Computed values

* melt-quenched amorphous Ta₂₆.₃Ti₂.₆O₇₁.₁: r²SCAN (remark: a learned potential made the glass) ε_s 20.4
* melt-quenched amorphous Zr₃₂.₂Sr₁.₇O₆₆.₁: r2SCAN+rVV10 (remark: a learned potential made the glass) ρ 5.499 g/cm3, Young's modulus E 141 GPa, average coordination number of the cations 6.63, average distance between bonded atoms 2.164 angstrom, formation energy per atom -3.66 eV per atom
* melt-quenched amorphous Si₂₃.₁La₆.₉Zr₄.₅O₆₅.₅: r²SCAN (remark: a learned potential made the glass) ε_s 9.54
* melt-quenched amorphous GeSbTeSe (atomic ratio Ge:Sb:Te:Se = 5:46:31:18): r2SCAN+rVV10 (remark: a learned potential made the glass) ρ 5.759 g/cm3, Young's modulus E 23.2 GPa, mean coordination number ⟨r⟩ 2.78, average distance between bonded atoms 2.817 angstrom, formation energy per atom -0.0234 eV per atom
* amorphous Ge17As10Te73: r2SCAN with HSE06's shift (remark: a learned potential made the glass) n (λ = 1550 nm) 4.415
* melt-quenched amorphous GaSbTe (atomic ratio Ga:Sb:Te = 15:25:60): a learned potential ρ 5.738 g/cm3, number density 29.42 atoms/nm³, average coordination 3.052
* melt-quenched amorphous Al₂₅.₉Hf₆.₆La₆.₂O₆₁.₃: r2SCAN+rVV10 (remark: a learned potential made the glass) ρ 4.999 g/cm3, Young's modulus E 128 GPa, average coordination number of the cations 5.15, average distance between bonded atoms 2.019 angstrom, formation energy per atom -3.42 eV per atom
* melt-quenched amorphous Si–Mg–Y–Ti–O–N (21.7 at.% Si, 7.7 at.% Mg, 6.2 at.% Y, 3.1 at.% Ti, 50.9 at.% O and 10.4 at.% N): r²SCAN (remark: a learned potential made the glass) formation energy per atom -2.738 eV per atom
* melt-quenched amorphous Hf₁₇Zr₁₀Al₇.₆O₆₅.₄: r²SCAN (remark: a learned potential made the glass) ε_s 19.1
* melt-quenched amorphous Hf₁₃.₇Zr₁₁.₇Si₈O₆₆.₇: r2SCAN+rVV10 (remark: a learned potential made the glass) ρ 6.335 g/cm3, Young's modulus E 124 GPa, average coordination number of the cations 5.80, average distance between bonded atoms 2.037 angstrom, formation energy per atom -3.50 eV per atom
* amorphous Hf56Zr39Al5 oxide: r2SCAN+rVV10 (remark: a learned potential made the glass) ρ 7.628 g/cm3, Young's modulus E 145 GPa, average coordination number of the cations 6.40, average distance between bonded atoms 2.108 angstrom, formation energy per atom -3.68 eV per atom
* melt-quenched amorphous Ga₁₇.₉Sn₁₁.₅Zn₁₀.₃O₆₀.₂: r2SCAN+rVV10 (remark: a learned potential made the glass) ρ 5.864 g/cm3, Young's modulus E 111 GPa, average coordination number of the cations 4.96, average distance between bonded atoms 1.982 angstrom, formation energy per atom -1.82 eV per atom